First-principles data

Within SOGGA, Sr2Mn2OSe2F2 (I4/mmm) is found to have a largest spin moment on one atom of 4.152 μB.

Within r²SCAN, Ag$_2$InSe$_2$S (#9) is found to have a density of states within about 0.4 eV of the Fermi level of 0.524 states/eV per atom.

Within r²SCAN, a neutral Al vacancy (site 3 of 3) in SrGa2Al6 (P4/mmm) (36-atom cell) is found to have a mean outward shift of the defect site's first shell of neighbours of -0.061 Å and a largest shift of a host atom of 0.178 Å.

A neutral Nb vacancy defect (v$_{\mathrm{Nb}}$) (site 5 of 5) in Nb$_{14}$WFe (#123) (32-atom cell) was studied in r²SCAN (remark: doubtful: the result may have an error that comes from the set-up or the analysis), where its mean outward shift of the defect site's first shell of neighbours equals -0.043 Å.

SrPtGa (#187) was studied in LAK, where its density of states within about 0.4 eV of the Fermi level equals 0.600 states/eV per atom.

Within PBEsol+DMFT, a neutral Fe vacancy in Zr2Fe3Rh (P63/mmc) (36-atom cell) is found to have a largest lasting moment of a d shell in the paramagnet of 0.883 μB and a largest instantaneous moment of a d shell of 2.006 μB.

Within GGA-PBEsol, linzhiite (FeSi$_2$) is found to have a density of states within about 0.4 eV of the Fermi level of 0.414 states/eV per atom.

Within r²SCAN, a Sn$_2$SiGe$_2$(100) slab (#12) (9.4 Å film) is found to have a surface energy of 0.53 J/m².

Within r²SCAN, In$_4$TeS$_3$ (#6) is found to have a lattice constant a of 4.910 Å, a lattice constant b of 4.085 Å and a lattice constant c of 10.89 Å.

Within r2SCAN+D3(BJ), Mo$_2$WZrS$_6$Te$_2$ (#8) is found to have a formation energy of -0.92 eV per atom.

Within HSE, a neutral Rh vacancy defect (v$_{\mathrm{Rh}}$) (14-fold site) in Y$_2$Rh$_5$P$_2$ (#123) (36-atom cell, from the pure elements) (remark: doubtful: it includes the strain energy of another functional's geometry) is found to have a formation energy of 1.63 eV.

Within r2SCAN+SOC, a Mg$_3$La$_3$PdIn$_2$(10-10) slab (#189) (19.8 Å film) (remark: doubtful: it includes the strain energy of another functional's geometry) is found to have a surface energy of 1.03 J/m².

Bi on the Cu site (Bi$_{\mathrm{Cu}}$) in chalcopyrite-type CuPN$_2$ (1 in 8) was studied in GGA-PBEsol (remark: doubtful: two programs disagree under PBEsol), where its substitution energy equals 6.03 eV.

Within HSE, an YScIn$_2$N$_4$(010) slab (#11) (5.0 Å film) is found to have a computed smallest direct gap of 1.749 eV.

Within HSE12s, TaRuRh$_2$ (#123) is found to have a density of states within about 0.4 eV of the Fermi level of 0.473 states/eV per atom.

Co on the Ni site (Co$_{\mathrm{Ni}}$) in Zr$_5$NiSb$_3$ (#193) (25% Co) was studied in HSEsol, where its density of states within about 0.4 eV of the Fermi level equals 0.476 states/eV per atom.